DFT results

| formula | space group | method | result |
|---|---|---|---|
| intermetallic BaZnSn | P63/mmc | r²SCAN | bulk modulus 40 GPa |
| RaCuS3 (radium copper sulfide) | P21 | r2SCAN+rVV10 | field gradient Vzz (Ra) 7.82 ×10²¹ V/m²; field gradient's asymmetry (Ra) 0.25; field gradient Vzz (Cu) -4.31 ×10²¹ V/m²; field gradient's asymmetry (Cu) 0.05; quadrupole coupling size (Cu) 22.9 MHz; highest NQR line (Cu) 11.5 MHz |
| C3H3N7O3 | P-1 | r2SCAN+rVV10 shifted to the HSE06 gap | refractive index at 589 nm (nearly perpendicular to the ac plane) 1.62; refractive index at 589 nm (at 47° from a) 1.79; refractive index at 589 nm (at 41° from c) 2.01 |
| intermetallic Ca3InAl | Cmcm | r²SCAN | shear modulus 18.3 GPa; Young's modulus 45.6 GPa; Poisson ratio 0.25; density 2.89 g/cm³; hydrostatic bulk modulus 29.8 GPa; universal anisotropy index 2.6 |